At the r2SCAN with half a core hole level, an O atom (neighbours Ga at 1.86 Å (which has 4 O), Zn at 1.92 Å (4 O), In at 2.15 Å (5 O), Zn at 2.38 Å (5 O)) in amorphous InGaZnO4 (defect-free, quenched sample 7, 1 eV broadening, energy scale calibrated to ZnO's measured peak) (remark: not checked against measurements; a learned potential made the glass) shows a peak absorption cross section at the oxygen K edge (1st peak out of 2) of 1.06 Mb and a cross section at the 2nd of 2 maxima in the O K-edge NEXAFS of 1.29 Mb.